DFT results

Crystal  Space group  Method  Remark  Magnetization M [μB/atom]
Ba15Sn8MoTe24  P1  PBEsol  -  0.06
NaAg7Ga8O16  C2/m  r²SCANh  -  0.00
La2MgRu2  P4/mbm  r2SCAN  -  0.00
Sc2InSe4 (scandium indium selenide)  No. 12  r²SCAN+rVV10  -  0.00
Sc15InW16N48  R3  r²SCANh  -  0.00
Cd3BeSe4 (cadmium beryllium selenide)  No. 215  r2SCAN  -  0.00
TaCr11Si24 (tantalum chromium silicide)  No. 22  r²SCANh  -  0.03
Ca4 N2 S1  No. 63  r²SCAN+rVV10  -  0.00
Pt2AuH2  I4/mmm  r2SCAN  -  0.00
Bi1 Ge16 Hf15  No. 8  r2SCAN  -  0.00
Li5YS4 (lithium yttrium sulfide)  No. 71  r2SCAN  -  0.00
Ca6Cd2O (calcium cadmium oxide)  No. 12  r²SCAN+rVV10  the magnetic order is undecided  0.08
GdHg5 intermetallic  No. 189  r2SCAN  -  0.00
Ca2NdTaO6 (calcium neodymium tantalum oxide)  No. 7  r2SCAN  4f moments left out  0.00
Ba3Mn2RuO9 (barium manganese ruthenium oxide)  No. 166  r2SCAN  -  0.00
Bi2Mg2Te5 (bismuth magnesium telluride)  No. 164  vdW-DF-cx  -  0.00